Task: estimate the ωB97X-D3(BJ) result for gas-phase ligand exchange between SiHCl(CH3)2 and AlH3 to form SiH2ClCH3 and AlH2(CH3).
Answer: Si-H distance (new bond in the first product) 1.48 Å, Si-H Mayer bond order (new bond in the first product) 0.95, Hirshfeld charge on the Si in the first product 0.35 e, Al-C distance (new bond in the second product) 1.95 Å, Al-C Mayer bond order (new bond in the second product) 1.07 and Hirshfeld charge on the Al in the second product 0.52 e

Task: estimate the B3LYP-D4/C-PCM result for the first transition state in the aqueous oxidation of the Si-H bond of Si(SiH3)(OH)2-H (a cluster model of silicon) by H2O2 with F⁻ (3 further explicit waters, etchant at 1 mol/L, its parts already together, multistep oxidation; at this point: Si-O forms and 2 H transfers).
Answer: Si-H distance (bond to the leaving group) 1.488 Å, magnitude of the imaginary frequency 85 cm-1, Si-O distance (forming bond) 2.717 Å and angle between the forming bond and the bond to the leaving group 78 degrees